First-principles data

r2SCAN on HSE06 geometries predicts that Mo on In's site next to interstitial O in bixbyite In2O3 (Ia-3) (charge 0, spin 1/2, on the In site with 6 O at a mean 2.19 Å, about C1 symmetry, nucleus: In with 6 O at 2.09 to 2.20 Å, 3.89 Å from the atom with the most spin) has a quadrupole coupling eQVzz/h of ¹¹⁵In of 134 MHz and a net spin on the atom (in its Voronoi cell) of 0.004 electrons.